Simulation summary

At the SevenNet-l3i5 (machine-learned potential) level, the (11-20) facet of trigonal NaRhS2 (#164) (thickness t = 10.8 Å) shows an E_surf of 0.7 J m-2.
At the HSE06 level, Sr3Pd (Cmcm) shows a density of states N(E) averaged over approximately E_F ± 0.4 eV of 0.582 states/eV per atom.
According to r2SCAN+D3(BJ), a Sn-on-Ta substitution in 2H-tantalum diselenide (substituted fraction x = 1/8) (remark: doubtful: the cell's symmetry or starting geometry may have kept it from a lower structure) has a density of states N(E) averaged over approximately E_F ± 0.4 eV of 0.539 states/eV per atom.
At the HSE06 level, the (010) surface of MgHg2Te3 (Cc) (6.9 Å film) shows a theoretical min. direct gap of 1.866 eV.
According to r2SCAN+D3(BJ), a 2D form of rhombohedral VTe2 (vanadium ditelluride) (#160) (layer number N = 1) has a cleaving energy of 0.4 J m-2.
According to HSE06, a (010) film of Fe5Ni (about 15 Å thick ({110} on the underlying cubic axes), with Mn for the outermost Fe) (remark: doubtful: the result may owe much to the strain of another method's geometry) has a net magnetic moment μ of 2.6 Bohr magnetons per atom.
According to r²SCAN, the (010) facet of monoclinic Cr4Fe (#12) (thickness t = 8.0 Å) (remark: doubtful) has a net magnetic moment μ of 0.4 Bohr magnetons per atom.
At the PBEsol level, Sr2HfPbO6 (P21/c) shows a theoretical E_g of 2.4 eV.
According to mBEEF, the (110) facet of tetragonal HfPdNi (#107) (thickness t = 6.9 Å) has a work function Φ of 4.3 eV.
At the SevenNet-l3i5 (machine-learned potential) level, a Nb-on-Ti substitution in tetragonal Ti2CoPd (#123) (substituted fraction x = 1/16) shows a substitution energy E_sub of 0.6 eV.
At the r²SCAN level, the (010) facet of orthorhombic ordered Mg1.5Zn4.5Al (#71) (thickness t = 9.5 Å) shows a mean nearest-neighbor separation of 2.626 Å, a geometric slab thickness excluding atomic radii of 8.419 Å and a separation of the closest pair of atoms of 2.528 Å.
According to r²SCAN, triclinic Ti5SiO12 (#1) has an electron effective mass of 1.78 m_0.
At the PBEsol level, the (110) facet of tetragonal Ga8Sn (#139) (thickness t = 12.3 Å) shows a work function Φ of 4.3 eV.
According to r²SCAN, the (10-10) facet of trigonal Sc3AgIn2 (#164) (thickness t = 8.5 Å) has a work function Φ of 3.6 eV.
At the r²SCAN level, the (010) facet of monoclinic BiIn2GaS6 (#11) (thickness t = 3.8 Å) shows an E_surf of 0.2 J m-2.
According to PBEsol, the (10-10) surface of Ti3TaNb2Ru6 (P-3m1) (7.6 Å film) has an E_surf of 2.7 J m-2.
At the r²SCAN level, monoclinic ordered Ga0.8Al0.2P0.6Sb0.4 (#8) shows a lattice parameter a of 13.43 Å, a lattice constant b of 4.051 Å and a lattice constant c of 9.895 Å.
At the HSE06 level, Mn substituting for W in scheelite-type BaWO4 (I41/a) (1 in 4) (remark: doubtful: it includes the strain energy of another functional's geometry) shows a substitution energy E_sub of 5.8 eV.
According to PBEsol, hexagonal RbLiMoO4 (rubidium lithium molybdate) (#173) has an enthalpy of formation of -2.2 eV/atom.
According to r²SCAN, a Ta-on-vanadium substitution in orthorhombic MgVO3 (#63) (substituted fraction x = 1/6) has a lattice parameter a of 5.303 Å, a lattice constant b of 10.14 Å, a lattice constant c of 5.248 Å, a mean nearest-neighbor distance d_NN of the dopant site of 1.784 Å and a lattice volume change on a per-atom basis of 1.756 %.
According to HISS, hollandite-type manganese dioxide (remark: not the ground state) has a net magnetic moment μ of 1.0 Bohr magnetons per atom.
According to r²SCAN, MnPd5Ga (P4/mmm) has a density of states N(E) averaged over approximately E_F ± 0.4 eV of 0.612 states/eV per atom, a spin polarization ratio near the Fermi energy of -6.67 % and a largest atomic spin magnetic moment of 4.102 μB.
According to PBEsol+SOC, the neutral In vacancy in cubic ZrPtIn (#216) (24-atom host supercell) has a density of states N(E) averaged over approximately E_F ± 0.4 eV of 1.068 states/eV per atom.
According to HSE06, a neutral Ga self-interstitial in monoclinic Ga5N2As3 (#5) (30-atom host supercell) has a theoretical largest E_g near the Fermi energy of 0.331 eV and a theoretical energy of the lowest unoccupied state relative to the highest occupied state of 0.000 eV.